Simulation summary

1. Al(C2H5)2(EtCp) adsorbed on Al/Ni-terminated NiAl(110): rev-vdW-DF2 (remark: a bond is so stretched that an adsorbate may be little more than its pieces; some starts fell apart, so it may be short-lived) d_min(Al–Ni), adsorbate Al to surface Ni 2.39 angstrom, shortest Al-Al bond length at the adsorbate/surface interface 2.92 angstrom, d_min(C–Al), adsorbate C to surface Al 2.49 angstrom, d_min(C–Ni), adsorbate C to surface Ni 2.09 angstrom, longest intra-adsorbate Al-C bond length 2.02 angstrom, longest C–C bond in the adsorbed species 1.54 angstrom
2. dimethylaluminium chloride adsorbed on adsorbate-free Ni(111), coverage 1.20 per nm², reacted: split into AlCH3Cl (on Ni) and CH3 (on Ni), 1 Al-C bond opened: rev-vdW-DF2 d_min(Al_ads-Ni_surf) 2.38 angstrom
3. AlMe3 adsorbed on bare NiSi(010), in the setting Pnma, whose b is the shortest axis, coverage 0.89 per nm², intact: rev-vdW-DF2 (remark: may include a relaxation of the slab itself; the thin slab distorts; the surface is metastable, as it has a lower form; at best metastable, as a reacted form is lower in r2SCAN+rVV10) d_min(Al_ads-Ni_surf) 2.42 angstrom